DFT results

r2SCAN+rVV10 predicts that SrCuBiAs (P4/nmm) has an electric field gradient V_zz at As of 3.04 ×10²¹ V/m², an EFG asymmetry (As) of 0.00, an abs(C_Q) for As of 22.9 MHz and a highest As NQR frequency of 11.4 MHz. r2SCAN+U predicts that MgMn6SiO12 (I4_1/acd) has a net spin moment of 1.2 μB per atom. r²SCAN gives Y2Pt4Al3Si (P-4m2) a bulk elastic modulus of 148 GPa. HSE predicts that Li2Ba4Cd3P6 (Cmcm) has a theoretical smallest direct band-gap energy E_g,dir of 1.13 eV and a theoretical band gap including spin-orbit coupling of 1.08 eV. r²SCAN predicts that Zr6MoTe2 (P-62m) has a magnitude of the spin contribution to the molybdenum magnetic moment in the presence of SOC of 0.23 μB and a net spin magnetic moment including spin–orbit interaction of 1.07 μB per formula unit. r²SCAN predicts that La2Ir3PdAs4 (P-4m2) has a real dielectric function ε_1(633 nm) of 1.4 and an imaginary permittivity ε″ at 633 nm of 11. r²SCAN predicts that MgAu6Ge2 (C2/m) has an avg. Bader vol. (Mg) of 5.8 Å³, an avg. Bader vol. (Au) of 21.7 Å³ and an avg. Bader vol. (Ge) of 16.0 Å³. r2SCAN+rVV10 predicts that Pd3RhSe8 (R-3m) has a n(Pd 4d) per atom summed over filled states of 8.7, a Pd 4d-band center vs. E_F (occupied states) of -3.92 eV, a n(Rh 4d) per atom summed over filled states of 7.9, a Rh 4d-band center vs. E_F (occupied states) of -2.56 eV, a n(Se 4p) per atom summed over filled states of 4.3 and a Se 4p-band center vs. E_F (occupied states) of -3.07 eV.